Calculated properties

[r2SCAN meta-GGA] monoclinic intermetallic Pd3AuZn6 [P21/m]: ρλ product along the least favorable axis = 15.8 ×10⁻¹⁶ Ω m²
[r²SCAN+rVV10] monoclinic Y4Bi2AsSe [P2/m]: ρλ product along the least favorable axis = 30.5 ×10⁻¹⁶ Ω m²
[r2SCAN meta-GGA] orthorhombic intermetallic La2Pd3Al9 [Cmcm]: ρλ product along the least favorable axis = 49.4 ×10⁻¹⁶ Ω m²
[r2SCAN meta-GGA] rhombohedral intermetallic YMgAu4Ga2 [R-3m]: ρλ product along the least favorable axis = 17.0 ×10⁻¹⁶ Ω m²
[r2SCAN meta-GGA] orthorhombic intermetallic Zr2Cu3Zn9 [Cmcm]: ρλ product along the least favorable axis = 23.5 ×10⁻¹⁶ Ω m²
[r2SCAN meta-GGA] monoclinic zirconium copper silicide (ZrCu3Si2) [C2/m]: ρλ product along the least favorable axis = 22.4 ×10⁻¹⁶ Ω m²
[r²SCAN+rVV10] monoclinic SnSbSe4 [C2/m]: ρλ product along the least favorable axis = 67.2 ×10⁻¹⁶ Ω m²
[r2SCAN meta-GGA] MgZrIr [Pnma]: ρλ product along the least favorable axis = 21.1 ×10⁻¹⁶ Ω m²
[r2SCAN meta-GGA] rhombohedral intermetallic Mg6PdPt [R-3m]: ρλ product along the least favorable axis = 12.1 ×10⁻¹⁶ Ω m²
[r2SCAN meta-GGA] orthorhombic intermetallic VRhPt [Cmcm]: ρλ product along the least favorable axis = 23.6 ×10⁻¹⁶ Ω m²
[r2SCAN meta-GGA] hexagonal yttrium palladium zinc germanide (Y3PdZn3Ge2) [P-62m]: ρλ product along the least favorable axis = 37.0 ×10⁻¹⁶ Ω m²
[r2SCAN meta-GGA] tetragonal KRh2SbP [I4mm]: ρλ product along the least favorable axis = 252 ×10⁻¹⁶ Ω m²
[r2SCAN meta-GGA] tetragonal intermetallic Nb5Rh4Ir [P4/mmm]: ρλ product along the least favorable axis = 7.91 ×10⁻¹⁶ Ω m²
[r2SCAN meta-GGA] hexagonal intermetallic RhSn [P6/mmm]: ρλ product along the least favorable axis = 56.0 ×10⁻¹⁶ Ω m²
[r2SCAN meta-GGA] tetragonal barium palladium platinum arsenide (BaPdPtAs2) [I4/mmm]: ρλ product along the least favorable axis = 66.2 ×10⁻¹⁶ Ω m²
[r2SCAN meta-GGA] hexagonal tantalum cobalt germanide (Ta2Co3Ge) [P63/mmc]: ρλ product along the least favorable axis = 20.4 ×10⁻¹⁶ Ω m²
[r2SCAN meta-GGA] monoclinic intermetallic Y8FeGa2 [C2/m]: ρλ product along the least favorable axis = 38.2 ×10⁻¹⁶ Ω m², transport spin polarisation = 6 %
[r2SCAN meta-GGA] orthorhombic manganese ruthenium silicide (MnRuSi) [Pnma]: ρλ product along the least favorable axis = 42.7 ×10⁻¹⁶ Ω m²
[r2SCAN meta-GGA] monoclinic Sc4SiAsS2 [P2/m]: ρλ product along the least favorable axis = 22.8 ×10⁻¹⁶ Ω m²
[r2SCAN meta-GGA] tetragonal intermetallic HfTaSn [I4/mmm]: ρλ product along the least favorable axis = 19.0 ×10⁻¹⁶ Ω m²
[r2SCAN meta-GGA] Ca2Cu2Sn3 [C2/m]: ρλ product along the least favorable axis = 21.7 ×10⁻¹⁶ Ω m²
[r2SCAN meta-GGA] orthorhombic Hf3B3C [Cmcm]: ρλ product along the least favorable axis = 34.0 ×10⁻¹⁶ Ω m²
[r2SCAN meta-GGA] monoclinic titanium tantalum niobium carbide (TiTa2NbC4) [P2/m]: ρλ product along the least favorable axis = 9.51 ×10⁻¹⁶ Ω m²
[r2SCAN meta-GGA] rhombohedral cerium iron carbide (Ce2Fe17C3) [R-3m]: ρλ product along the least favorable axis = 28.6 ×10⁻¹⁶ Ω m², transport spin polarisation = 54 %